An In atom (bonded to 5 O; 2.84 Å from the defect) at interstitial H (charge +1; as a hydroxyl; nearest metals Ga at 2.3 Å, In at 2.8 Å, In at 2.9 Å, In at 3.2 Å and In at 3.3 Å) in InGaZnO4 in a low-density amorphous state at 5.53 g/cm³ was studied in r2SCAN (remark: not checked against measurements; a learned potential made the glass; without the cell's charged background, about 0.2 eV higher per unit of positive charge; with the core hole its sign may differ), where its In 1s binding energy shift without final-state effects, relative to the In average in the defect-free film equals 0.28 eV and its initial-state ΔBE(In 1s) vs. the same atom without the defect equals 0.29 eV. An In atom (bonded to 5 O; to 6 O without the defect; 2.40 Å from the defect) at an O vacancy (charge +2; the missing O was bonded to 3 In; nearest metals In at 2.4 Å, In at 2.6 Å, In at 2.9 Å, In at 2.9 Å and Zn at 3.2 Å) in amorphous In-Ga-Zn oxide (In:Ga:Zn = 10:1:1) was studied in r2SCAN (remark: not checked against measurements; a learned potential made the glass; without the cell's charged background, about 0.2 eV higher per unit of positive charge; with the core hole its sign may differ), where its In 1s binding energy shift without final-state effects, relative to the In average in the defect-free film equals 0.44 eV and its initial-state ΔBE(In 1s) vs. the same atom without the defect equals 0.62 eV. Within r2SCAN, an In atom (with a share of the trapped electrons; neighbours O at 2.16, 2.18, 2.32 and 2.36 Å; nearest metal In at 2.90 Å; 5.51 Å from the defect) at interstitial H (charge -1; as a hydroxyl; nearest metals In at 2.6 Å, In at 2.6 Å, Zn at 2.7 Å, Zn at 2.8 Å and Zn at 3.0 Å) in amorphous phase of In-Ga-Zn-O with 2:1:2 cation stoichiometry (remark: not checked against measurements; a learned potential made the glass; it may ionize in a larger cell; metals trap two of the electrons, and in HSE06 such forms are almost never as stable as charge +1; includes a lasting rearrangement of the glass; without the cell's charged background, about 0.2 eV higher per unit of positive charge; with the core hole its sign may differ) is found to have an In 1s binding energy shift without final-state effects, relative to the In average in the defect-free film of 0.32 eV and an initial-state ΔBE(In 1s) vs. the same atom without the defect of -0.10 eV. Within r2SCAN, an In atom (bonded to 6 O; 3.82 Å from the defect) at an O vacancy holding one H (charge +1; as H on metal; the missing O was bonded to 1 In, 1 Ga and 1 Zn; nearest metals Ga at 2.0 Å, Zn at 2.0 Å, In at 2.2 Å, In at 3.2 Å and In at 3.3 Å) in amorphous phase of In-Ga-Zn-O with 4:2:3 cation stoichiometry (remark: not checked against measurements; a learned potential made the glass; includes a lasting rearrangement of the glass; without the cell's charged background, about 0.2 eV higher per unit of positive charge; with the core hole its sign may differ) is found to have an In 1s binding energy shift without final-state effects, relative to the In average in the defect-free film of -0.11 eV and an initial-state ΔBE(In 1s) vs. the same atom without the defect of -0.07 eV.